Computed values

* tetragonal Ni$_5$SiAs (P4/mmm): PET-OMat-S (machine-learned potential) energy of formation -0.34 eV per atom
* monoclinic Li$_2$Pb$_2$S$_3$ (C2/m): DFT-PBEsol (remark: doubtful) mean electronic relative permittivity 8.750, long-wavelength refractive index (mean over directions) 2.958
* orthorhombic In$_5$AlP$_6$ (Pmm2): DFT-PBEsol (remark: doubtful) mean electronic relative permittivity 10.67, mean lattice thermal conductivity at 300 K 27.43 W/(m K), mean lattice thermal conductivity at 300 K with a single isotope of each element 27.54 W/(m K), long-wavelength refractive index (mean over directions) 3.266
* tetragonal HfTaCd (P4/nmm): DFT-PBEsol elastic constant C33 116.2 GPa, elastic constant C44 71.86 GPa, Drude plasma energy (mean over directions) 3.991 eV, Drude plasma energy (in the basal plane) 4.461 eV, Drude plasma energy (along c) 2.828 eV, resistivity times mean free path, ρλ (mean over directions) 14.12 10⁻¹⁶ Ω m²
* tetragonal Yb$_3$LuCo$_8$ (P$\bar{4}$m2): DFT-PBEsol (remark: doubtful) net moment 0.84 μB per atom
* tetragonal BaPt$_2$Al$_2$ (I4/mmm), on the lattice of BaPt2Zn2: DFT-PBEsol resistivity at 300 K 18.4 μΩ cm
* RbKNaSb (P63mc): BLYP elastic Debye temperature 154.6 K
* BaNi2P2 (I4/mmm), at 3 GPa: hybrid DFT (HSE06) theoretical band gap 0.00 eV [measured: BaNi2P2 (122 type, I4/mmm) at ambient pressure: band gap 0 eV (a metal, no gap)]
* Si4GeSn3 (Cmm2): DFT-PBEsol density of states within about 0.2 eV of the Fermi level 0.044 states/eV per atom, shear modulus (Hill average) 38.10 GPa, Young's modulus (Hill average) 95.59 GPa, Poisson's ratio (Hill average) 0.255, Vickers hardness (empirical estimate) 5.753 GPa, longitudinal speed of sound in a polycrystal 5.105 km/s
* trigonal Ge$_3$Ga$_3$Sb$_3$SeS$_2$ (P31m), -2% uniaxial strain along [11-20]: HISS theoretical smallest direct gap 0.918 eV
* wurtzite CdSe (P6$_3$mc), at 8 GPa: DFT (r2SCAN) theoretical smallest direct gap 1.356 eV [measured: CdSe (hexagonal, P63mc) at ambient pressure: band gap 1.8 eV]
* orthorhombic Ba$_2$HfTiRh$_2$As$_4$ (C222): HISS+SOC volume 22.6 Å³ per atom